formula & system & method & remark & log10 of the Mo(110)/Ta$_2$O$_5$ uptake rate ratio at 250 °C & log10 of the Mo(110)/Ta$_2$O$_5$ uptake rate ratio at 400 °C & log10 of the Mo(110)/Ta$_2$O$_5$ uptake rate ratio at 550 °C \\
\hline
pair of bare Mo(110) and, as its reference, amorphous Ta$_2$O$_5$ with 4.7 OH/nm² & initial uptake of MoO2Cl2 after the inhibitor 3-hexyne (100 Pa; a full layer wherever it stays), P$_{prec}$ = 10 Pa & transition-state theory on rev-vdW-DF2//r2SCAN+rVV10 (no better than guessing on published processes) & this method missed its lab check on sticking probabilities; first steps on ideal surfaces, not a film's selectivity; one patch of a glass that a learned potential made; the slab has a lower form; this approach missed its lab check on selectivity; uptake on Mo(110) is rough; uptake on Ta2O5 may be too high & -7.7 & -7.0 & -6.3 \\